Computed values

Crystal; Symmetry; Case; Theory; Remark; Result; measured
PdAu₃N; Pm3̄m, cubic; -; DFT (PBEsol); -; "lowest Γ-point phonon frequency excluding acoustic modes (imaginary reported as negative) 58.43 cm-1; λ 0.316; electronic mean free path at T = 300 K 9.412 nm"; -
TiTaWRu₃; P3m1, trigonal; -; HSE06 hybrid DFT; -; enthalpy of formation -0.34 eV per atom; -
Te₂AsPSe; C2/m, monoclinic; -; DFT-LDA; doubtful: the gap is so narrow that the bands may be inverted; harmonic mean of the directional hole effective masses 0.191 mₑ; -
MoRu₂Ni; P6̄m2, hexagonal; -; SevenNet-l3i5 (machine-learned potential); -; "Hill shear modulus 50.23 GPa; E_VRH 141.0 GPa; stiffness matrix element C11 324.2 GPa; stiffness matrix element C12 233.7 GPa; stiffness matrix element C13 162.4 GPa; stiffness matrix element C33 437.1 GPa"; -
Ir₂SbAsSe₂; P2₁, monoclinic; -0.75% uniaxial strain along [001]; r²SCAN0; -; calculated smallest direct gap 2.958 eV; -
tetragonal potassium azide; I4/mcm, tetragonal; -3% uniaxial strain along [100], other dimensions held; r2SCAN meta-GGA; -; "mean nearest-neighbour (NN) spacing 1.605 Å; shortest bond length from N to its first coordination sphere 1.175 Å; longest N–neighbour distance in the first coordination sphere 1.175 Å"; -
YSn; Cmcm, orthorhombic; -; r²SCAN+D3(BJ)-ATM; -; volume per atom 27.2 A^3/atom; -
rutile tin(IV) oxide; -; -; G0W0+BSE; -; refractive index at 589 nm including excitonic effects 2.063; refractive index = 1.997 (tetragonal, 293 K)
Cu3Au-type Mn₃Ge; -; -1.2% uniaxial strain along [001]; DFT-LDA; -; magnetic moment per atom 1.70 μB/atom; unstrained Mn3Ge (D0_22, I4/mmm): saturation moment per atom = 0.23 μB (298 K, composition Mn3.4Ge)
HfZr₃Ti₂N₆; P3̄m1, trigonal; -; N12; -; enthalpy of formation -1.64 eV per atom; -
Zr3SSeTe4; P3m1; +1% biaxial strain in the (0001) plane; r²SCAN+rVV10; without LO-TO splitting; highest-frequency Γ mode without LO–TO splitting 277 cm-1; -
MgGaAlO4; Imma; -; OFR2; doubtful: it includes the strain energy of another functional's geometry; enthalpy of formation -2.63 eV per atom; -
1T-SnSe2; P-3m1; +3% biaxial strain in the (0001) plane, other dimensions held; DFT-LDA; -; calculated electronic band gap 0.35 eV; unstrained SnSe2 (P-3m1): band gap = 1.02 eV
WCoRu; Imm2, orthorhombic; -; optB88-vdW; -; volume per atom 13.5 A^3/atom; -
SrPdSb; P6̄m2, hexagonal; +3% uniaxial strain along [1-100], other dimensions held; DFT (PBEsol); -; lowest Γ-point phonon frequency excluding acoustic modes (imaginary reported as negative) 90.28 cm-1; -
ordered GaP₀.₈As₀.₂; I4̄m2, tetragonal; -; r2SCAN meta-GGA; -; volume per atom 20.7 A^3/atom; -
ZnCd₂C₃N₆; C2/m, monoclinic; -; r2SCAN meta-GGA; -; volume per atom 12.3 A^3/atom; -
Sc₂Mg; Cmcm, orthorhombic; -; SOGGA; -; volume per atom 23.0 A^3/atom; -
NbWVC₃; Amm2, orthorhombic; -; DFT-LDA; -; DOS near EF (about ±0.2 eV) 0.729 states/eV per atom; -
ZnNiO₂; Pmmm, orthorhombic; -; optB88-vdW; doubtful: it includes the strain energy of another functional's geometry; enthalpy of formation -1.20 eV per atom; -
Pt₂CuAl; Pmmm, orthorhombic; -; DFT (PBEsol); -; volume per atom 13.6 A^3/atom; -
Sn₃Ge₂C; I4̄m2, tetragonal; -; DFT (PBEsol); -; volume per atom 23.9 A^3/atom; -
Au₃Cu₂In; P6̄m2, hexagonal; -; HSE03; -; calculated electronic band gap 0.00 eV; -
ZrTaC₂; R3̄m, rhombohedral; -; DFT-LDA; -; "DOS near EF (about ±0.2 eV) 0.282 states/eV per atom; average Fermi velocity 7.226 10⁵ m/s"; -